First-principles data

According to PBEsol + harmonic transition-state theory on rescaled r2SCAN geometries and vibrations, interstitial sulfur (S_i) diffusion in titanium carbide (TiC) (space group Fm-3m) (lowest-energy state has S occupying a C site with that C displaced, partial pressures of H2S and H2 both 1 bar, assuming dilute solution and no compound) (remark: not checked against measurements; the lowest interstitial has a host atom off its site, which may take a high barrier to reach; in the undisturbed crystal it would dissolve less, bind to vacancies much more strongly and perhaps move faster; a lower path may have been missed; reaching this path from the most stable site may cost more) has a log10 permeability in atoms/(m·s) at 100 °C of -96.4, a log10 permeability in atoms/(m·s) at 400 °C of -44.6 and a log10 permeability in atoms/(m·s) at 800 °C of -20.5.
At the HSE06 on r2SCAN geometries level, an In atom (bonded to 5 O; to 6 O without the defect; 2.87 Å from the defect) at interstitial H (charge -1; as a hydroxyl; nearest metals Zn at 2.4 Å, Zn at 2.7 Å, In at 2.7 Å, In at 2.9 Å and In at 2.9 Å) in amorphous In-Ga-Zn oxide (In:Ga:Zn = 3:1:1) (remark: such values missed their lab check, which had only other elements; a learned potential made the glass; metals trap two of the electrons, and in HSE06 such forms are almost never as stable as charge +1; includes a lasting rearrangement of the glass) shows a nuclear quadrupole interaction constant C_Q(¹¹⁵In) of 296 MHz.
At the r2SCAN on HSE06 geometries level, a sulfur–vacancy defect pair (S_N–V_Al) in wurtzite aluminum nitride (space group P63mc) (charge 0, spin 1, about Cs symmetry, nucleus: Al with 4 N at 1.88 to 1.89 Å, 1.89 Å from the atom with the most spin, mean of 2 alike) shows a ²⁷Al nuclear quadrupole coupling constant (NQCC) of 4.06 MHz and a spin density integrated over the atom's Voronoi cell of 0.001 electrons.
At the HSE06-D3(BJ)//r2SCAN+rVV10 level, the etch step (*Ge)(*GeH)2Ge• + CH3F(g) → (*Ge)(*GeH)2GeF + CH3(g) (the dangling bond taking F from CH3F) on Ge(110):H (1 H per top Ge) (in-plane cell area of 1.36 nm²) (remark: not checked against measurements) shows an E_ads of the reactant (negative if bound) of -0.17 eV, an energy of the separated products relative to the separated reactants of 0.09 eV, a final-state energy relative to the separated reactants (products still adsorbed) of -0.05 eV and a desorption energy E_des of the volatile product of 0.14 eV.